Simulation summary

According to r2SCAN+rVV10, the etch step (*Ge)2Ge(OH)2 + H2O(g) → (*Ge)Ge(OH)3 + *GeH (H2O breaking the Ge-Ge back bond; once the site has reacted with 1 H2O) on H-covered Ge(111) with one adatom bound to each topmost Ge (simulation cell of 1.25 nm²) has a Ge-O distance at the transition state (a bond that the reaction forms) of 1.89 Å, a Ge-H distance at the transition state (a bond that the reaction forms) of 1.78 Å, a scissile O–H bond length in the transition structure of 1.21 Å, a TS bond distance of the Ge–Ge bond cleaved in the reaction of 3.80 Å and a lower limit on the imaginary-mode frequency νi at the saddle point of 694 cm-1.